Computed values

formula; case; functional; remark; core-level Cl 2p3/2 binding-energy shift (relative to Cl bonded to Si in gaseous SiCl4) [eV]; initial-state part of the Cl 2p3/2 shift (relative to Cl bonded to Si in gaseous SiCl4) [eV]; final-state (screening) part of the Cl 2p3/2 shift (relative to Cl bonded to Si in gaseous SiCl4) [eV]
CH3-functionalized a-SiO2 with 4.1 Si-CH3 sites per nm²; Cl atom (bonded to Si of the surface) of reacted SiCl4 (split into Cl3Si (on O) and Cl (on Si)), coverage 0.69 per nm²; r2SCAN ΔSCF on r2SCAN+rVV10 geometries; "not checked against measurements; one small patch, and a learned potential made the glass; other products may be lower"; -1.51; -0.92; -0.59